When electron carriers in trigonal HgGeTe (space group P3m1) is calculated with r²SCAN with spin–orbit coupling (remark: The undoped crystal's own electrons and holes change the coefficient by 10 μV/K or more up to 10²¹ per cm³ at 300 K, up to 10²¹ at 600 K and up to 10²¹ at 900 K, and the second set's often at heavier doping and lower temperature too. Those values hang on the overlap, and on giving electrons and holes the same relaxation time. r2SCAN can close a real gap. HSE06 gives these bands no gap), the Seebeck coefficient at 900 K and a carrier concentration of 1e+18 cm⁻³ is -15 μV/K, the Seebeck coefficient at 900 K and a carrier concentration of 1e+19 cm⁻³ is -15 μV/K, the Seebeck coefficient at 900 K and a carrier concentration of 1e+20 cm⁻³ is -15 μV/K and the Seebeck coefficient at 900 K and a carrier concentration of 1e+21 cm⁻³ is -15 μV/K.

We ran r²SCAN with spin–orbit coupling on holes in CoAsS (space group P213) (remark: The undoped crystal's own electrons and holes change the coefficient by 10 μV/K or more up to 10¹⁸ per cm³ at 900 K, and the second set's often at heavier doping and lower temperature too. Those values hang on the gap, and on giving electrons and holes the same relaxation time. r2SCAN usually makes a gap too narrow. HSE06 gives these bands a gap of 1.72 eV) and found that its Seebeck coefficient at 900 K and a carrier concentration of 1e+18 cm⁻³ is 503 μV/K, its Seebeck coefficient at 900 K and a carrier concentration of 1e+19 cm⁻³ is 564 μV/K, its Seebeck coefficient at 900 K and a carrier concentration of 1e+20 cm⁻³ is 374 μV/K and its Seebeck coefficient at 900 K and a carrier concentration of 1e+21 cm⁻³ is 186 μV/K.

We ran HSE06 with spin–orbit coupling on electron carriers in tetragonal BaCdPF (space group P4/nmm) and found that its Seebeck coefficient at 900 K and a carrier concentration of 1e+18 cm⁻³ is -521 μV/K, its Seebeck coefficient at 900 K and a carrier concentration of 1e+19 cm⁻³ is -325 μV/K and its Seebeck coefficient at 900 K and a carrier concentration of 1e+20 cm⁻³ is -150 μV/K.

We ran HSE06 with spin–orbit coupling on positive charge carriers (holes) in orthorhombic LuIrSi (space group Pnma) and found that its Seebeck coefficient at 900 K and a carrier concentration of 1e+18 cm⁻³ is -13 μV/K, its Seebeck coefficient at 900 K and a carrier concentration of 1e+19 cm⁻³ is -13 μV/K, its Seebeck coefficient at 900 K and a carrier concentration of 1e+20 cm⁻³ is -12 μV/K and its Seebeck coefficient at 900 K and a carrier concentration of 1e+21 cm⁻³ is 1 μV/K.

When electron carriers in orthorhombic KTaB2O6 (space group Pmn21) is calculated with HSE06 with spin–orbit coupling, the Seebeck coefficient at 900 K and a carrier concentration of 1e+18 cm⁻³ is -704 μV/K, the Seebeck coefficient at 900 K and a carrier concentration of 1e+19 cm⁻³ is -506 μV/K, the Seebeck coefficient at 900 K and a carrier concentration of 1e+20 cm⁻³ is -311 μV/K and the Seebeck coefficient at 900 K and a carrier concentration of 1e+21 cm⁻³ is -137 μV/K.

We ran HSE06 with spin–orbit coupling on positive charge carriers (holes) in monoclinic Si(PO4)(OH) (space group C2/c) and found that its Seebeck coefficient at 900 K and a carrier concentration of 1e+18 cm⁻³ is 798 μV/K, its Seebeck coefficient at 900 K and a carrier concentration of 1e+19 cm⁻³ is 600 μV/K, its Seebeck coefficient at 900 K and a carrier concentration of 1e+20 cm⁻³ is 402 μV/K and its Seebeck coefficient at 900 K and a carrier concentration of 1e+21 cm⁻³ is 208 μV/K.

When holes in ThFe4P12 (space group Im-3) is calculated with r²SCAN with spin–orbit coupling (remark: The undoped crystal's own electrons and holes change the coefficient by 10 μV/K or more up to 10¹⁸ per cm³ at 900 K, and the second set's often at heavier doping and lower temperature too. Those values hang on the gap, and on giving electrons and holes the same relaxation time. r2SCAN usually makes a gap too narrow. HSE06 gives these bands a gap of 1.05 eV), the Seebeck coefficient at 900 K and a carrier concentration of 1e+18 cm⁻³ is 324 μV/K, the Seebeck coefficient at 900 K and a carrier concentration of 1e+19 cm⁻³ is 316 μV/K, the Seebeck coefficient at 900 K and a carrier concentration of 1e+20 cm⁻³ is 163 μV/K and the Seebeck coefficient at 900 K and a carrier concentration of 1e+21 cm⁻³ is 79 μV/K.

We ran r²SCAN with spin–orbit coupling on electron carriers in orthorhombic Mg2OS (space group Pmmn) and found that its Seebeck coefficient at 900 K and a carrier concentration of 1e+18 cm⁻³ is -592 μV/K, its Seebeck coefficient at 900 K and a carrier concentration of 1e+19 cm⁻³ is -395 μV/K, its Seebeck coefficient at 900 K and a carrier concentration of 1e+20 cm⁻³ is -210 μV/K and its Seebeck coefficient at 900 K and a carrier concentration of 1e+21 cm⁻³ is -84 μV/K.

We ran HSE06 with spin–orbit coupling on holes in LiSr2Ge3 (space group Fmmm) and found that its Seebeck coefficient at 900 K and a carrier concentration of 1e+18 cm⁻³ is -22 μV/K, its Seebeck coefficient at 900 K and a carrier concentration of 1e+19 cm⁻³ is -22 μV/K, its Seebeck coefficient at 900 K and a carrier concentration of 1e+20 cm⁻³ is -19 μV/K and its Seebeck coefficient at 900 K and a carrier concentration of 1e+21 cm⁻³ is 6 μV/K.

We ran HSE06 with spin–orbit coupling on positive charge carriers (holes) in rhombohedral thallium bismuth sulfide (space group R-3m) and found that its Seebeck coefficient at 900 K and a carrier concentration of 1e+18 cm⁻³ is 39 μV/K, its Seebeck coefficient at 900 K and a carrier concentration of 1e+19 cm⁻³ is 279 μV/K and its Seebeck coefficient at 900 K and a carrier concentration of 1e+20 cm⁻³ is 205 μV/K.

We ran r²SCAN with spin–orbit coupling on holes in SiO2 (space group C2221) and found that its Seebeck coefficient at 900 K and a carrier concentration of 1e+18 cm⁻³ is 816 μV/K, its Seebeck coefficient at 900 K and a carrier concentration of 1e+19 cm⁻³ is 618 μV/K, its Seebeck coefficient at 900 K and a carrier concentration of 1e+20 cm⁻³ is 420 μV/K and its Seebeck coefficient at 900 K and a carrier concentration of 1e+21 cm⁻³ is 225 μV/K.

When electron carriers in α-molybdenum(VI) oxide (space group Pnma) is calculated with r²SCAN with spin–orbit coupling, the Seebeck coefficient at 900 K and a carrier concentration of 1e+18 cm⁻³ is -738 μV/K, the Seebeck coefficient at 900 K and a carrier concentration of 1e+19 cm⁻³ is -539 μV/K, the Seebeck coefficient at 900 K and a carrier concentration of 1e+20 cm⁻³ is -342 μV/K and the Seebeck coefficient at 900 K and a carrier concentration of 1e+21 cm⁻³ is -155 μV/K.

When electron carriers in tetragonal Li2La2Ti3O10 (space group I4/mmm) is calculated with HSE06 with spin–orbit coupling, the Seebeck coefficient at 900 K and a carrier concentration of 1e+18 cm⁻³ is -572 μV/K, the Seebeck coefficient at 900 K and a carrier concentration of 1e+19 cm⁻³ is -374 μV/K, the Seebeck coefficient at 900 K and a carrier concentration of 1e+20 cm⁻³ is -180 μV/K and the Seebeck coefficient at 900 K and a carrier concentration of 1e+21 cm⁻³ is -73 μV/K.

When positive charge carriers (holes) in monoclinic MgSn2F6 (space group P21/c) is calculated with r²SCAN with spin–orbit coupling, the Seebeck coefficient at 900 K and a carrier concentration of 1e+18 cm⁻³ is 818 μV/K, the Seebeck coefficient at 900 K and a carrier concentration of 1e+19 cm⁻³ is 620 μV/K, the Seebeck coefficient at 900 K and a carrier concentration of 1e+20 cm⁻³ is 421 μV/K and the Seebeck coefficient at 900 K and a carrier concentration of 1e+21 cm⁻³ is 220 μV/K.

We ran r²SCAN with spin–orbit coupling on positive charge carriers (holes) in monoclinic ordered ZnSnAs0.5P1.5 (space group C2) (remark: The undoped crystal's own electrons and holes change the coefficient by 10 μV/K or more up to 10¹⁸ per cm³ at 900 K, and the second set's often at heavier doping and lower temperature too. Those values hang on the gap, and on giving electrons and holes the same relaxation time. r2SCAN usually makes a gap too narrow. HSE06 gives these bands a gap of 1.37 eV) and found that its Seebeck coefficient at 900 K and a carrier concentration of 1e+18 cm⁻³ is 648 μV/K, its Seebeck coefficient at 900 K and a carrier concentration of 1e+19 cm⁻³ is 466 μV/K, its Seebeck coefficient at 900 K and a carrier concentration of 1e+20 cm⁻³ is 276 μV/K and its Seebeck coefficient at 900 K and a carrier concentration of 1e+21 cm⁻³ is 114 μV/K.

When positive charge carriers (holes) in defect chalcopyrite zinc gallium telluride is calculated with r²SCAN with spin–orbit coupling, the Seebeck coefficient at 900 K and a carrier concentration of 1e+18 cm⁻³ is 621 μV/K, the Seebeck coefficient at 900 K and a carrier concentration of 1e+19 cm⁻³ is 430 μV/K, the Seebeck coefficient at 900 K and a carrier concentration of 1e+20 cm⁻³ is 242 μV/K and the Seebeck coefficient at 900 K and a carrier concentration of 1e+21 cm⁻³ is 96 μV/K.

We ran HSE06 with spin–orbit coupling on holes in MgHfPd2Bi2 (space group I-42d) and found that its Seebeck coefficient at 900 K and a carrier concentration of 1e+18 cm⁻³ is 24 μV/K, its Seebeck coefficient at 900 K and a carrier concentration of 1e+19 cm⁻³ is 34 μV/K, its Seebeck coefficient at 900 K and a carrier concentration of 1e+20 cm⁻³ is 101 μV/K and its Seebeck coefficient at 900 K and a carrier concentration of 1e+21 cm⁻³ is 80 μV/K.

When electron carriers in monoclinic Rb2SiS3 (space group C2/m) is calculated with r²SCAN with spin–orbit coupling, the Seebeck coefficient at 900 K and a carrier concentration of 1e+18 cm⁻³ is -650 μV/K, the Seebeck coefficient at 900 K and a carrier concentration of 1e+19 cm⁻³ is -452 μV/K, the Seebeck coefficient at 900 K and a carrier concentration of 1e+20 cm⁻³ is -258 μV/K and the Seebeck coefficient at 900 K and a carrier concentration of 1e+21 cm⁻³ is -83 μV/K.

We ran HSE06 with spin–orbit coupling on electron carriers in tetragonal copper(I) vanadate (space group I-42m) and found that its Seebeck coefficient at 900 K and a carrier concentration of 1e+18 cm⁻³ is -711 μV/K, its Seebeck coefficient at 900 K and a carrier concentration of 1e+19 cm⁻³ is -514 μV/K, its Seebeck coefficient at 900 K and a carrier concentration of 1e+20 cm⁻³ is -326 μV/K and its Seebeck coefficient at 900 K and a carrier concentration of 1e+21 cm⁻³ is -179 μV/K.

We ran r²SCAN with spin–orbit coupling on electron carriers in monoclinic tantala (space group Cm) and found that its Seebeck coefficient at 900 K and a carrier concentration of 1e+18 cm⁻³ is -766 μV/K, its Seebeck coefficient at 900 K and a carrier concentration of 1e+19 cm⁻³ is -568 μV/K, its Seebeck coefficient at 900 K and a carrier concentration of 1e+20 cm⁻³ is -370 μV/K and its Seebeck coefficient at 900 K and a carrier concentration of 1e+21 cm⁻³ is -171 μV/K.

When holes in orthorhombic LaGaO3 (space group Pnma) is calculated with r²SCAN with spin–orbit coupling, the Seebeck coefficient at 900 K and a carrier concentration of 1e+18 cm⁻³ is 876 μV/K, the Seebeck coefficient at 900 K and a carrier concentration of 1e+19 cm⁻³ is 677 μV/K, the Seebeck coefficient at 900 K and a carrier concentration of 1e+20 cm⁻³ is 479 μV/K and the Seebeck coefficient at 900 K and a carrier concentration of 1e+21 cm⁻³ is 281 μV/K.

We ran r²SCAN with spin–orbit coupling on positive charge carriers (holes) in rhombohedral Sr6ScGa(BO3)6 (space group R-3) (remark: The holes are so heavy that they may hop rather than move in bands, which the calculation assumes) and found that its Seebeck coefficient at 900 K and a carrier concentration of 1e+18 cm⁻³ is 870 μV/K, its Seebeck coefficient at 900 K and a carrier concentration of 1e+19 cm⁻³ is 672 μV/K, its Seebeck coefficient at 900 K and a carrier concentration of 1e+20 cm⁻³ is 473 μV/K and its Seebeck coefficient at 900 K and a carrier concentration of 1e+21 cm⁻³ is 273 μV/K.

We ran HSE06 with spin–orbit coupling on electron carriers in hexagonal bismuth telluride chloride (space group P63mc) and found that its Seebeck coefficient at 900 K and a carrier concentration of 1e+18 cm⁻³ is -452 μV/K, its Seebeck coefficient at 900 K and a carrier concentration of 1e+19 cm⁻³ is -296 μV/K and its Seebeck coefficient at 900 K and a carrier concentration of 1e+20 cm⁻³ is -134 μV/K.

We ran HSE06 with spin–orbit coupling on electron carriers in trigonal Na2PdC2 (space group P-3m1) and found that its Seebeck coefficient at 900 K and a carrier concentration of 1e+18 cm⁻³ is -578 μV/K, its Seebeck coefficient at 900 K and a carrier concentration of 1e+19 cm⁻³ is -381 μV/K, its Seebeck coefficient at 900 K and a carrier concentration of 1e+20 cm⁻³ is -194 μV/K and its Seebeck coefficient at 900 K and a carrier concentration of 1e+21 cm⁻³ is -62 μV/K.

We ran HSE06 with spin–orbit coupling on electrons in Li2Sb (space group P-62c) and found that its Seebeck coefficient at 900 K and a carrier concentration of 1e+18 cm⁻³ is 10 μV/K, its Seebeck coefficient at 900 K and a carrier concentration of 1e+19 cm⁻³ is 10 μV/K, its Seebeck coefficient at 900 K and a carrier concentration of 1e+20 cm⁻³ is 11 μV/K and its Seebeck coefficient at 900 K and a carrier concentration of 1e+21 cm⁻³ is 4 μV/K.

When positive charge carriers (holes) in orthorhombic Zr6O11 (space group Pmm2) is calculated with HSE06 with spin–orbit coupling, the Seebeck coefficient at 900 K and a carrier concentration of 1e+18 cm⁻³ is 594 μV/K, the Seebeck coefficient at 900 K and a carrier concentration of 1e+19 cm⁻³ is 455 μV/K, the Seebeck coefficient at 900 K and a carrier concentration of 1e+20 cm⁻³ is 260 μV/K and the Seebeck coefficient at 900 K and a carrier concentration of 1e+21 cm⁻³ is 102 μV/K.

We ran r²SCAN with spin–orbit coupling on positive charge carriers (holes) in hexagonal HfBe5 (space group P6/mmm) (remark: The undoped crystal's own electrons and holes change the coefficient by 10 μV/K or more up to 10²¹ per cm³ at 300 K, up to 10²¹ at 600 K and up to 10²¹ at 900 K, and the second set's often at heavier doping and lower temperature too. Those values hang on the overlap, and on giving electrons and holes the same relaxation time. HSE06 gives these bands no gap) and found that its Seebeck coefficient at 900 K and a carrier concentration of 1e+18 cm⁻³ is 17 μV/K, its Seebeck coefficient at 900 K and a carrier concentration of 1e+19 cm⁻³ is 17 μV/K, its Seebeck coefficient at 900 K and a carrier concentration of 1e+20 cm⁻³ is 17 μV/K and its Seebeck coefficient at 900 K and a carrier concentration of 1e+21 cm⁻³ is 20 μV/K.

When electron carriers in orthorhombic Sr2PO3N (space group Pnma) is calculated with HSE06 with spin–orbit coupling, the Seebeck coefficient at 900 K and a carrier concentration of 1e+18 cm⁻³ is -544 μV/K, the Seebeck coefficient at 900 K and a carrier concentration of 1e+19 cm⁻³ is -348 μV/K and the Seebeck coefficient at 900 K and a carrier concentration of 1e+20 cm⁻³ is -166 μV/K.

When holes in KInP2S7 (space group C2) is calculated with HSE06 with spin–orbit coupling, the Seebeck coefficient at 900 K and a carrier concentration of 1e+18 cm⁻³ is 744 μV/K, the Seebeck coefficient at 900 K and a carrier concentration of 1e+19 cm⁻³ is 545 μV/K, the Seebeck coefficient at 900 K and a carrier concentration of 1e+20 cm⁻³ is 347 μV/K and the Seebeck coefficient at 900 K and a carrier concentration of 1e+21 cm⁻³ is 152 μV/K.

When positive charge carriers (holes) in rhombohedral barium hexafluorotitanate (space group R-3m) is calculated with HSE06 with spin–orbit coupling, the Seebeck coefficient at 900 K and a carrier concentration of 1e+18 cm⁻³ is 798 μV/K, the Seebeck coefficient at 900 K and a carrier concentration of 1e+19 cm⁻³ is 600 μV/K, the Seebeck coefficient at 900 K and a carrier concentration of 1e+20 cm⁻³ is 402 μV/K and the Seebeck coefficient at 900 K and a carrier concentration of 1e+21 cm⁻³ is 208 μV/K.

When electron carriers in orthorhombic cuprous sulfate (space group Fddd) is calculated with r²SCAN with spin–orbit coupling, the Seebeck coefficient at 900 K and a carrier concentration of 1e+18 cm⁻³ is -626 μV/K, the Seebeck coefficient at 900 K and a carrier concentration of 1e+19 cm⁻³ is -429 μV/K, the Seebeck coefficient at 900 K and a carrier concentration of 1e+20 cm⁻³ is -236 μV/K and the Seebeck coefficient at 900 K and a carrier concentration of 1e+21 cm⁻³ is -80 μV/K.

We ran HSE06 with spin–orbit coupling on electron carriers in orthorhombic La2AgGaS5 (space group Cmc21) and found that its Seebeck coefficient at 900 K and a carrier concentration of 1e+18 cm⁻³ is -646 μV/K, its Seebeck coefficient at 900 K and a carrier concentration of 1e+19 cm⁻³ is -448 μV/K, its Seebeck coefficient at 900 K and a carrier concentration of 1e+20 cm⁻³ is -249 μV/K and its Seebeck coefficient at 900 K and a carrier concentration of 1e+21 cm⁻³ is -80 μV/K.